Computed values

According to DFT (r2SCAN), the Mo2Pt(310) surface (space group Cmcm, no. 63) has a surface energy of 2.45 J/m2. According to DFT (r2SCAN), the K3BSe3(10-11) surface (space group P63/m, no. 176) (remark: perhaps lowered by a distortion) has a surface energy of 0.17 J/m2. At the r²SCAN+rVV10 level, the chalcopyrite BeSiAs2(102) surface shows a surface energy of 1.20 J/m2. According to DFT (r2SCAN), the Mg4ZrN4(110) surface (space group P-1, no. 2) (remark: may be polar) has a surface energy of 1.50 J/m2.